Task: estimate the HSE06 result for a (10-10)-oriented CGaTi2 MAX phase surface [P63/mmc] (d_slab = 7.9 Å) (remark: doubtful: it includes the strain energy of another functional's geometry).
Answer: surface energy 2.8 J/m²

Q: What does r2SCAN+rVV10+SOC give for Cl substituting for Se (site 4 of 4) in KLaGeSe4 [P21] (1 in 16) (remark: doubtful: it includes the strain energy of another functional's geometry)?
A: The substitution energy is 0.0 eV.

Task: estimate the r2SCAN result for neutral In(Ca) in Ca6InO8 [Fm-3m] (30-atom supercell).
Answer: mean outward shift of the defect site's first shell of neighbours -0.115 Å and largest shift of a host atom 0.166 Å

Q: What does r2SCAN+D3(BJ)-ATM give for Sb(Sn) in CdGa2O6Sn [C2/c] (substitution level 1/4) (remark: doubtful: it includes the strain energy of another functional's geometry)?
A: The substitution energy is 1.8 eV.

Task: estimate the r2SCAN result for Ca2InMgO [P4/mmm].
Answer: density of states within about 0.4 eV of the Fermi level 0.293 states/eV per atom

Q: What does HSE06 give for neutral Ga(Sb) (next to 3 Al and 1 Ga) in Al3As2GaSb2 [R3m] (32-atom supercell)?
A: The theoretical gap between filled and empty levels is 0.000 eV.

Task: estimate the PBEsol result for a (100)-oriented Ge2La3Ni2 surface [Immm] (d_slab = 8.5 Å).
Answer: work function 3.3 eV

Task: estimate the r2SCAN result for a (010)-oriented Co6Ga5Ge surface [Cmmm] (d_slab = 18.1 Å) (remark: doubtful).
Answer: work function 4.7 eV